Calculated properties

AgZrNS [Pmn21, #31], (010) slab / r2SCAN / surface energy per unit area: 0.3 J m-2
BaAuP [P63/mmc, #194], (10-11) slab / r2SCAN+rVV10 / surface energy per unit area: 0.8 J m-2
Mg2NbN3 [Cmc21, #36], (100) slab / r2SCAN / surface energy per unit area: 1.3 J m-2
YCo [I41/amd], (101) surface / r2SCAN / surface energy per unit area: 1.5 J m-2
HfCo3 [R-3m, #166], (11-26) slab / r2SCAN / surface energy per unit area: 2.4 J m-2
alpha-MnTe, (11-22) slab / r2SCAN+rVV10 (remark: may be polar) / surface energy per unit area: 0.9 J m-2
PNF2 [Cmc21], (310) surface / r2SCAN+rVV10 / surface energy per unit area: 0.1 J m-2
Y3Ni2Al3O12 [R-3, #148], (02-21) slab / r2SCAN (remark: may be polar) / surface energy per unit area: 1.6 J m-2
YSc2Bi2Te [P63/mmc, #194], (10-12) slab / r2SCAN / surface energy per unit area: 0.8 J m-2
Li2SiF6 [P321], (11-20) surface / r2SCAN / surface energy per unit area: 0.4 J m-2
CuZn [P213, #198], (111) slab / r2SCAN / surface energy per unit area: 1.3 J m-2
CsTi3Bi3 [Immm, #71], (031) slab / r2SCAN / surface energy per unit area: 0.4 J m-2
CaMg(PO4)F [C2/c], (100) surface / r2SCAN / surface energy per unit area: 0.6 J m-2
MAX-phase Ti2AlN, (10-11) slab / r2SCAN / surface energy per unit area: 2.1 J m-2
ordered Mg3Sb1.5P0.5 [Ia-3, #206], (111) slab / r2SCAN+rVV10 / surface energy per unit area: 0.5 J m-2
BiGaO3 [P31, #144], (01-12) slab, alternate slab termination / r2SCAN (remark: may be polar) / surface energy per unit area: 1.4 J m-2